Computed values

Formula  Case  Functional  Remark  Arrhenius parameter Ea of molecular desorption at 250 °C [eV]  log10 of the rate constant for non-dissociative desorption in s⁻¹ at 150 °C  log10 of the rate constant for non-dissociative desorption in s⁻¹ at 250 °C  log10 of the rate constant for non-dissociative desorption in s⁻¹ at 350 °C  log10 of the rate constant for non-dissociative desorption in s⁻¹ at 450 °C
amorphous SiO2 with 4.1 OH per nm²  H2O adsorbed on a full inhibitor layer of 2,2,6,6-tetramethyl-3,5-heptanedione (enol) (bound by Hthd + OH* → C11H19O2* + H2O; 1.4 per nm²), 1.45 nm² cell  transition-state theory on ωB97M-V//r2SCAN+rVV10  r2SCAN+rVV10 missed its lab check on layers' densities and losses; one patch of a glass that a learned potential made; the reference surface relaxed to a lower form; the slab has a lower form  0.33  11.4  12.2  12.7  13.0